Computed values

Experimentally, SnO (P4/nmm) has a formation enthalpy of -285.8 kJ/mol, or -1.481 eV/atom (298 K).
Q: What does rev-vdW-DF2 give for SnO in Cmce, orthorhombic?
A: The energy of formation is -1.29 eV per atom.

Task: estimate the r2SCAN+U result for ZnNiPt<sub>2</sub>O<sub>6</sub> in Cmmm, orthorhombic.
Answer: energy of formation -1.00 eV per atom